DFT results

Task: estimate the r2SCAN result for PdTiGe (No. 189).
Answer: 4p orbital population per Ge atom (occupied states) 3.2 and E_F-referenced center of mass of the occupied Ge 4p partial DOS -3.50 eV

Task: estimate the r2SCAN+rVV10 result for C6H14ClNO (P21).
Answer: 2p orbital population per N atom (occupied states) 3.6, occupied N 2p band center relative to the valence band maximum -7.03 eV, 3p orbital population per Cl atom (occupied states) 5.7 and occupied Cl 3p band center relative to the valence band maximum -0.68 eV

Task: estimate the r2SCAN result for CoNi6Sn (P-6m2).
Answer: 5p orbital population per Sn atom (occupied states) 3.2 and E_F-referenced center of mass of the occupied Sn 5p partial DOS -4.82 eV

Q: What does r2SCAN give for Mo2Sc4Ge3C3 (No. 15)?
A: The 3d orbital population per Sc atom (occupied states) is 1.8, the E_F-referenced center of mass of the occupied Sc 3d partial DOS is -2.71 eV, the 4d orbital population per Mo atom (occupied states) is 5.1, the E_F-referenced center of mass of the occupied Mo 4d partial DOS is -3.24 eV, the 4s orbital population per Ge atom (occupied states) is 1.5 and the E_F-referenced center of mass of the occupied Ge 4s partial DOS is -8.73 eV.